DFT results

zincite (zinc monoxide), Al-for-Zn substitution, charge state +1 by r2SCAN → Al–O interatomic distance (4 closest O neighbours) 1.79 angstrom, radial force constant kr between Al and each of its 4 nearest O neighbours 11.9 eV/Å²
MoOI surface species on a Mo₃Si(110) slab with silicon termination by r²SCAN+rVV10//rev-vdW-DF2 (remark: the same calculation in rev-vdW-DF2 missed its lab check) → adsorption energy, with more negative values meaning stronger binding -5.38 eV, formation energy w.r.t. Mo(s) + HI(g) + H₂O(g) + H₂(g) -2.15 eV
monoclinic hafnium(IV) oxide, Ag interstitial, lowest formation energy configuration for each q by r2SCAN (remark: not checked against measurements) → algebraically smallest eigenvalue of Pij, the elastic dipole tensor, in the +3 charge state with EF at the valence-band edge (positive if the crystal expands) 8.6 eV, second-largest principal value of the elastic dipole tensor Pij at q = +3 with the Fermi level at the valence band edge (positive sign for expansion) 17.3 eV, maximum eigenvalue of the elastic dipole tensor Pij for q = +3 and EF = E_VBM (positive = expansive) 22.2 eV
missing O atom at the (010) 180° domain wall of ferroelectric orthorhombic Hf₀.₅Zr₀.₅O₂ (space group Pca2₁), Pbca-type DW (tetragonal-mode reversal, no polar-layer shift), alternating (001) cation planes, charge state +1, 4-coordinate O site at (0.25, 0.25, 0.25) of the nonpolar parent, 53 Å² of DW per defect, DW migration with O crossing the cation plane by PBEsol on r²SCAN+rVV10 geometries (remark: not checked against measurements) → domain-wall motion barrier without the defect, for the same wall area 0.729 eV
HCOOH adsorbed on Ru(0001) precovered with 1.3 (EtCp) per nm², 1.59 nm² cell by optB88-vdW//rev-vdW-DF2 (remark: the same calculation in rev-vdW-DF2 missed its lab check on clean surfaces; the clean surface's cell may differ in width) → adsorption energy penalty vs. the clean surface (positive = weaker binding) 0.07 eV
clean Rh(111), O atom (in CO; bonded to C) of the adsorbed product of the step CoCp(CO)2 → Co(C5H5)(CO)* + CO*, at a coverage of 1.01/nm² by r²SCAN+rVV10 (remark: the product may have lower forms) → d_O-C 1.19 angstrom, perpendicular height above the outermost heavy atom of the adsorbate-free substrate 2.6 angstrom
MoH2Cp adsorbed on Mo(321) by rev-vdW-DF2 → sum of net atomic Bader charges over the adsorbate -1.64 e, ΔΦ_ads at an area of 1.11 nm² per adsorbate -0.39 eV, top harmonic vibrational frequency of the adsorbed species 3071 cm-1
reaction Ta(N(CH3)2)N* → Ta(N(CH3)2)* + N* on N-terminated ε-TaN(10-11) by harmonic transition-state theory on optB88-vdW//rev-vdW-DF2 (remark: the same calculation in rev-vdW-DF2 missed its lab check on barriers; the saddle has no imaginary mode on a rigid slab) → log10 k_fwd (s⁻¹) at 200 °C -1.6, log10 k_fwd (s⁻¹) at 300 °C 0.8, log10 k_fwd (s⁻¹) at 400 °C 2.6, log10 of the reverse rate constant in s⁻¹ at 300 °C, per site at unit coverages 9.0
the gas-phase dissociation SiH2ClI → SiH2Cl + I by ωB97M-V//ωB97X-D3(BJ) (remark: not checked against measurements) → energy required to break the bond at T = 0 K 3.14 eV
CaF2 (space group Fm-3m), cleavage on the (211) plane, fluorite-type structure, cut between atomic planes 1.11 Å apart, with Ca and F outermost on both sides by r2SCAN (remark: on a k-mesh that may miss the band edges) → calculated band gap at large rigid separation 3.72 eV
gas-phase ligand exchange RuCp2 + AlH3 → RuHCp + AlH2Cp by transition-state theory with Eckart tunneling on ωB97M-V//ωB97X-D3(BJ) (remark: not checked against measurements; in ωB97M-V at 300 °C it's limited by the products' separation, so only an upper bound; one step's saddle wasn't found in DFT) → log10 of the reaction efficiency k/k_coll at 100 °C in the high-pressure limit -34.8, log10 of the reaction efficiency k/k_coll at 200 °C in the high-pressure limit -26.7, log10 of the reaction efficiency k/k_coll at 300 °C in the high-pressure limit -21.4, log10 of the reaction efficiency k/k_coll at 400 °C in the high-pressure limit -17.7
amorphous In-Ga-Zn oxide (In:Ga:Zn = 2:1:1), Ga atom (bonded to 4 O; 3.23 Å from the defect) at interstitial H (charge -1; as a hydroxyl; nearest metals Zn at 2.4 Å, Zn at 2.5 Å, In at 2.6 Å, In at 2.8 Å and In at 3.0 Å) by LAK on r²SCAN geometries (remark: such values missed their lab check; a learned potential made the glass; metals trap two of the electrons, and in HSE06 such forms are almost never as stable as charge +1) → ⁷¹Ga C_Q 18.3 MHz